Computed values

1. Cr₃MnSi₄ (R3, #146): DFT-r2SCAN magnetization M 0.73 Bohr magnetons per atom
2. Co₂NbSi (Cmc2₁, #36): DFT-r2SCAN magnetization M 0.00 Bohr magnetons per atom
3. GeW₂O₆ (Pm, #6): DFT-r2SCAN magnetization M 0.00 Bohr magnetons per atom
4. La₂Mo₂Te₅ (P4/mmm, #123): r2SCAN+rVV10 magnetization M 0.00 Bohr magnetons per atom
5. VCr₂Cu (Cmme, #67): DFT-r2SCAN magnetization M 0.00 Bohr magnetons per atom
6. NaCaNdF₆ (P3, #143): r2SCAN0 (remark: 4f moments left out) magnetization M 0.00 Bohr magnetons per atom
7. YBiCo2Se5 (P4/nmm): r2SCAN+rVV10 magnetization M 0.00 Bohr magnetons per atom
8. LiFeAlTe₄ (Pc, #7): DFT-r2SCAN magnetization M 0.00 Bohr magnetons per atom
9. Sc₃B₄C (C2/m, #12): DFT-r2SCAN magnetization M 0.00 Bohr magnetons per atom
10. PdGeS₃ (Pbam, #55): rev-vdW-DF2 magnetization M 0.00 Bohr magnetons per atom
11. TiNbCrMnNi (P4/mmm, #123): DFT-r2SCAN (remark: the magnetic order is undecided) magnetization M 0.56 Bohr magnetons per atom
12. RuV₂O₇ (Cmcm, #63): r2SCAN+rVV10 magnetization M 0.00 Bohr magnetons per atom
13. Zn7Fe22O40 (Cm): r2SCAN+U magnetization M 1.16 Bohr magnetons per atom
14. Cu₂Hg₂SnSe₅ (P2₁, #4): r2SCAN+rVV10 magnetization M 0.00 Bohr magnetons per atom
15. Zr₂SnO₅ (P2₁/c, #14): r2SCAN+rVV10 magnetization M 0.00 Bohr magnetons per atom
16. Au₃SeF (R3m, #160): r2SCAN+rVV10 magnetization M 0.00 Bohr magnetons per atom
17. Ac₂NI₃ (P-1, #2): vdW-DF-cx magnetization M 0.00 Bohr magnetons per atom
18. Cu₄OsNb₃O₁₂ (R-3, #148): r2SCAN+U magnetization M 0.00 Bohr magnetons per atom
19. GeSeS₂ (P-1, #2): DFT-r2SCAN magnetization M 0.00 Bohr magnetons per atom
20. Rh₅Sn₃ (Pbam, #55): DFT-r2SCAN magnetization M 0.00 Bohr magnetons per atom
21. CoSb₂Te₅ (P3, #143): r2SCAN+rVV10 (remark: the magnetic order is undecided) magnetization M 0.05 Bohr magnetons per atom
22. BaZr(BO₃)₂ (R-3c, #167): DFT-r2SCAN magnetization M 0.00 Bohr magnetons per atom
23. CaAgSe₂ (Cm, #8): DFT-r2SCAN magnetization M 0.00 Bohr magnetons per atom
24. Hf₆Ge (P6₃/m, #176): DFT-r2SCAN magnetization M 0.00 Bohr magnetons per atom